We ran PBE0-D3(BJ)/SMD//B3LYP-D4 on the cleavage of the Y–O bond by aqueous OH⁻ in the Y(OH)F(H₂O)-OY(OH)₂(H₂O) cluster model of Y₂O₃ (with 3 extra water molecules treated explicitly, 1 mol L⁻¹ etchant, via hydrolysis) (remark: this method missed its lab check; the metal has fewer neighbors than in many solids, so may react far more easily than its film; the metal may hold too few waters; ωB97M-V's barriers on metals are below measured ones; forms with a further bridge, which can be much lower, were left out) and found that its Gibbs energy barrier at 25 °C (largest rise from the reactants or any minimum reached first) is 36.3 kJ/mol and its log10 of the Eyring rate per bond in s⁻¹ (25 °C, 1 mol/L of etchant) is 6.4.